Simulation summary

DFT (PBE) predicts that ordered In₀.₂₅Al₀.₇₅P₀.₅As₀.₅ in Pmm2, No. 25 (+1.6% [100] uniaxial strain) has a mean electron mass of 0.31 electron masses. DFT-LDA gives Ga2AlN3 in Immm a mean electron mass of 0.29 electron masses. PBE+D3(BJ) predicts that In2AlB3N6 in P-6 has a mean electron mass of 0.70 electron masses. DFT (PBEsol) gives Ga2Al2B3As7 in I-4m2 (at 5 GPa) (remark: doubtful) a mean electron mass of 0.58 electron masses.